Simulation summary

| compound | space group | case | functional | remark | result |
|---|---|---|---|---|---|
| amorphous In-Ga-Zn oxide (In:Ga:Zn = 5:1:3) | - | O atom (bonded to 2 In and 2 Zn; 3.99 Å from the defect) at an O vacancy (charge +2; the missing O was bonded to 3 In; nearest metals In at 2.3 Å, In at 2.6 Å, In at 2.6 Å, Zn at 2.9 Å and In at 2.9 Å) | LAK on r2SCAN geometries | such values missed their lab check; a learned potential made the glass | NQCC C_Q for ¹⁷O 2.60 MHz |
| solid Ni(C7H14NS2)2 (C7H14NS2 has SMILES CCCN(CCC)C(=S)[S-]) | - | molecular crystal, P-1, Z = 2 (primitive cell), ordered model of the disordered structure | r2SCAN-D4//rev-vdW-DF2 | the same calculation in rev-vdW-DF2 missed its lab check on differences between like compounds; melting and decomposition are ignored; this method overstates metal-organics' vapor pressures, on average over tenfold; a very soft mode may overstate the entropy and pressure | decimal logarithm of the saturated vapour pressure in Pa at 25 °C -8.5; decimal logarithm of the saturated vapour pressure in Pa at 200 °C 2.1; decimal logarithm of the saturated vapour pressure in Pa at 250 °C 3.8; decimal logarithm of the saturated vapour pressure in Pa at 300 °C 5.1; temperature at which the vapour pressure of the solid reaches 1 Torr 475 K |
| amorphous phase of InGaZnO₄ (270 K/ps quench) | - | Zn atom (neighbours O at 1.85, 1.85 and 2.13 Å; nearest metal In at 3.23 Å; 1.99 Å from the defect) at an O vacancy (charge +2; the missing O was bonded to 2 In and 1 Zn; nearest metals Zn at 2.0 Å, In at 2.0 Å, In at 2.6 Å, Ga at 3.1 Å and Ga at 3.2 Å) | r2SCAN | not checked against measurements; a learned potential made the glass; without the cell's charged background, about 0.2 eV higher per unit of positive charge; with the core hole its sign may differ | initial-state zinc 1s core-electron binding energy minus its mean value in the film without defects 0.85 eV; change in the atom's initial-state Zn 1s binding energy on introducing the defect 1.59 eV |
| cubic Cu (copper) | Fm-3m, No. 225 | pair of substitutional Si and F atoms on the Cu sublattice, 108 atoms in the defect-free supercell | r2SCAN | - | pair separation r(Si–F) for the most stable structure identified 3.08 Å |
| alpha-SnO | P4/nmm | interstitial Al, with the pure elements as reservoirs | r2SCAN+rVV10 with HSE06 band edges | an unsure finite-size correction; a lower state may be missing; not checked against measurements | energy of defect formation with the Fermi level at the gap centre 0.35 eV; most stable charge state with the Fermi level at midgap 1 e |
| hydroxylated monoclinic HfO₂(-111) with terminal and bridging OH densities of 2.3 and 2.3 nm⁻² respectively | - | band of the O-H stretch of OH bonded to two Hf (one mode per cell) at the reacting site before the step O-HfCl3* + H2O → O-HfCl2(OH)* + HCl (earlier: HfCl4 binds at O-H and loses Cl as HCl), lateral cell size 1.3 nm² | PBEsol | not checked against measurements; rough, from few k-points | IIR per cell (in-plane, x + y) 210 km/mol |
| hydroxylated (0001) surface of α-Al₂O₃ with a bridging OH density of 15.3 nm⁻² | - | reaction O-H* + O-GaEt2* → (O)2GaEt* + C2H6 (later ligand exchange; following O-H* + GaEt3 → O-GaEt2* + C2H6; the grafted Ga is bonded to one O and one OH of the surface), 1.37 nm² slab cell | RPBE//r2SCAN+rVV10 | r2SCAN+rVV10 missed its lab check on barriers | E_act 1.02 eV; reverse activation energy from the adsorbed products 1.89 eV |
| interfacial P in the Rh(111)/SiO₂(0001) coincidence interface (crystalline SiO₂, α-quartz structure, O-terminated) | - | preferred site, area per solute 0.81 nm², surface cell ratio 13:4, relative rotation 13.9°, residual SiO₂ strain -1.5% / -1.5% | r2SCAN | an idealized interface, with no sites tried inside the SiO2; a lower, rearranged form isn't counted | distance from the P solute to the nearest O atom 1.59 Å; distance from the P solute to the nearest Rh atom 2.14 Å; net Bader charge of the P solute 1.88 e; Voronoi polyhedral volume of the P solute atom 9.9 Å3 |
| rhombohedral Sb2Te3 | R-3m | interstitial Cr | DD-RSH-CAM | an unsure finite-size correction; a lower state may be missing; spin-orbit coupling matters here, and is left out; less sure for a partly filled d or f shell; a charge may not be stable; this method missed its lab check | (+/2+) defect level above the top of the valence band 0.14 eV; (+/2+) defect level below the bottom of the conduction band 0.14 eV |
| CH₂NCH/Ir(111) | - | - | r2SCAN+rVV10//rev-vdW-DF2 | the same calculation in rev-vdW-DF2 missed its lab check | formation energy referenced to gas-phase CH₄, NH₃ and H₂ 2.31 eV |
| amorphous mixed oxide of indium, gallium and zinc in the atomic proportions 1:1:4 | - | O atom (bonded to 1 In, 1 Ga and 1 Zn; to 1 In, 1 Ga and 2 Zn without the defect; 3.41 Å from the defect) at interstitial H (charge -1; as H on metal; nearest metals Zn at 1.7 Å, In at 1.9 Å, Zn at 2.5 Å, In at 2.9 Å and Zn at 3.2 Å) | HSE06 on r2SCAN geometries | such values missed their lab check; a learned potential made the glass; usually not the lowest form at this charge | NQCC C_Q for ¹⁷O 4.29 MHz |
| bilayer of H-WSTe (Te-W-S from the bottom) on WSe2 midway between AbA BaB and AbA CbC stacking | - | site letters run upward, cations lowercase and anions uppercase, layers constrained to equal in-plane lattice constants | rev-vdW-DF2 in Quantum ESPRESSO on VASP's geometries | not checked against measurements; sensitive to the choice of valence shells | relative stacking energy (AbA BaB set to zero) 29.21 meV per unit cell |